HSE06 on r2SCAN geometries gives an O atom (bonded to 1 In, 1 Ga and 1 Zn; 3.79 Å from the defect) at interstitial H (charge -1; as H on metal; nearest metals In at 1.8 Å, In at 2.9 Å, Zn at 3.3 Å, In at 3.4 Å and Zn at 3.5 Å) in amorphous InGaZnO4 of low density (5.24 g/cm³) (remark: such values missed their lab check; a learned potential made the glass; usually not the lowest form at this charge) a ¹⁷O C_Q of 6.13 MHz.